Calculated properties

* wurtzite beryllium oxide (space group #186), B_Be defect, charge +1, atom: Be with 4 O at 1.63 to 1.72 Å, 2.7 Å from the defect: r²SCAN ΔSCF (remark: such values missed their lab check, which had only other elements) Be 1s XPS chemical shift relative to the defect-free host 0.81 eV, initial-state Be 1s binding-energy shift with respect to the pristine crystal 0.81 eV, final-state relaxation contribution to the Be 1s BE shift from the perfect-lattice value 0.00 eV